Simulation summary

Formula; Symmetry; Case; Theory; Remark; Surface energy [J m⁻²]
Nb2Ba3S7(110); I4/mmm; -; r2SCAN meta-GGA; -; 0.53
GaZr3N(011); Cmcm; -; r2SCAN meta-GGA; -; 1.93
Cd2Au3Ba(211); Pnma; -; r2SCAN meta-GGA; -; 0.70
Al6Fe10B(21-30); P-31m; -; r2SCAN meta-GGA; -; 1.99
InZn2AgTe4(101); I-42m; -; r2SCAN meta-GGA; -; 0.36
AlGaMg(001); Pnma; -; r2SCAN meta-GGA; -; 0.86
LaBiO3; R3c; (01-12) surface; r2SCAN meta-GGA; may be polar; 0.72
Ir8Ta(301); I4/mmm; -; r2SCAN meta-GGA; -; 2.59
Cu7S4(011); Pnma; -; r2SCAN meta-GGA; -; 0.27
Ga3K(101); I-4m2; -; r2SCAN meta-GGA; may be polar; 0.49
Sn3Te4(211); Pm-3m; -; r2SCAN+rVV10; perhaps lowered by a distortion; 0.23
Ti2P(112); Pnma; -; r2SCAN meta-GGA; -; 2.03